Simulation summary

chromium aluminum carbide (Cr2AlC) in R-3m, no. 166, (11-20) face, t_film = 5.6 Å by PET-OMat-S (machine-learned potential) -> surface energy 2.5 J/m²
Sr3Au2Sn in P4/mmm, no. 123, (101) face, t_film = 14.4 Å by r2SCAN meta-GGA -> surface energy 0.8 J/m²
RhPt4Al5 in P4/m, no. 83, (110) face, t_film = 9.5 Å by r2SCAN meta-GGA -> surface energy 1.7 J/m²
MgLaPd2Zn in I-4m2, no. 119, (100) face, t_film = 8.0 Å by DFT (PBEsol) -> surface energy 1.2 J/m²
SrSc4Zn5 in P4/mmm, no. 123, (110) face, t_film = 9.6 Å by HSE06 hybrid DFT (remark: doubtful: it includes the strain energy of another functional's geometry) -> surface energy 1.1 J/m²
Ta3Pt4 in I4/mmm, (110) surface, 9.5 Å film by r²SCAN+SOC (remark: doubtful: it includes the strain energy of another functional's geometry) -> surface energy 2.0 J/m²
Y3Au5 in P-62m, (10-10) surface, 18.9 Å film by DFT (PBEsol) -> surface energy 1.4 J/m²
BaAu3Bi3 in P63/m, no. 176, (0001) face, t_film = 7.2 Å by PET-MAD-S 1.6 (machine-learned potential) -> surface energy 0.4 J/m²
Sc8C2N3 in C2/m, no. 12, (110) face, t_film = 5.5 Å by DFT (PBEsol) -> surface energy 1.7 J/m²
Nb4V2Mo3 in P-3m1, (11-20) surface, 6.7 Å film by SevenNet-0 (machine-learned potential) -> surface energy 2.6 J/m²
Gd2B3C2 in Cmmm, no. 65, (010) face, t_film = 6.8 Å by HSE06 hybrid DFT (remark: doubtful: it includes the strain energy of another functional's geometry) -> surface energy 3.4 J/m²
CoNi3Cu2 in P4mm, no. 99, (110) face, t_film = 5.2 Å by DFT (PBEsol) -> surface energy 2.5 J/m²
Pd8SbP2 in C2/m, no. 12, (100) face, t_film = 7.1 Å by r2SCAN meta-GGA -> surface energy 1.1 J/m²
Co2ZnAl3 in P4/mmm, no. 123, (110) face, t_film = 4.0 Å by r²SCAN+rVV10 -> surface energy 1.8 J/m²
AgPSe in Pnma, (100) surface, 12.3 Å film by DFT (PBEsol) -> surface energy 0.2 J/m²
PtCu3 in I4/mmm, (100) surface, 3.7 Å film by r2SCAN meta-GGA -> surface energy 1.9 J/m²
BaPd2Ga in R-3m, no. 166, (11-20) face, t_film = 8.8 Å by HSEsol+SOC (remark: doubtful: it includes the strain energy of another functional's geometry) -> surface energy 0.9 J/m²
Sc3SnO in P4/mbm, no. 127, (100) face, t_film = 12.3 Å by SevenNet-l3i5 (machine-learned potential) (remark: doubtful) -> surface energy 1.2 J/m²
Ti7Sn4 in R-3m, no. 166, (10-11) face, t_film = 14.3 Å by r²SCAN-L (remark: doubtful: it includes the strain energy of another functional's geometry) -> surface energy 1.6 J/m²
Mg2Ga2Al3 in C2/m, no. 12, (001) face, t_film = 13.3 Å by DFT-LDA (remark: doubtful: it includes the strain energy of another functional's geometry) -> surface energy 0.8 J/m²
IrRhNi2Al4 in R-3m, no. 166, (11-20) face, t_film = 8.3 Å by r²SCAN+rVV10 -> surface energy 1.9 J/m²
CaZnPb in P63mc, (10-10) surface, 12.2 Å film by r²SCAN+SOC -> surface energy 1.0 J/m²
In2TeMoO8 in Cmmm, no. 65, (010) face, t_film = 10.4 Å by r²SCAN+D3(BJ)-ATM -> surface energy 0.6 J/m²
Zr2C in R-3m, (10-11) surface, 11.3 Å film by MS0 (remark: doubtful: it includes the strain energy of another functional's geometry) -> surface energy 2.2 J/m²
Sc2In2GaN5 in C2/m, no. 12, (110) face, t_film = 12.1 Å by DFT (PBEsol) -> surface energy 2.0 J/m²
Pd2Ni6N in Fm-3m, no. 225, (111) face, t_film = 16.9 Å by DFT-LDA (remark: doubtful: it includes the strain energy of another functional's geometry) -> surface energy 2.2 J/m²
In6AsSb5 in Amm2, no. 38, (110) face, t_film = 8.4 Å by r2SCAN meta-GGA (remark: doubtful: it includes the strain energy of another functional's geometry) -> surface energy 0.3 J/m²
Zr2NbIn in P4/mmm, no. 123, (110) face, t_film = 9.9 Å by LDA (VWN) (remark: doubtful: it includes the strain energy of another functional's geometry) -> surface energy 1.8 J/m²
Ba2PN3 in P-1, (001) surface, 6.3 Å film by DFT-LDA (remark: doubtful: it includes the strain energy of another functional's geometry) -> surface energy 1.0 J/m²
ScZr4Ru5 in P4/mmm, no. 123, (110) face, t_film = 6.8 Å by r2SCAN meta-GGA -> surface energy 2.4 J/m²
ordered Hf0.5Ti0.5N in R-3m, no. 166, (11-20) face, t_film = 4.6 Å by PET-OMAD-S (machine-learned potential) -> surface energy 3.0 J/m²
La2SbO2 in I4/mmm, no. 139, (100) face, t_film = 8.0 Å by DFT (PBEsol) -> surface energy 0.8 J/m²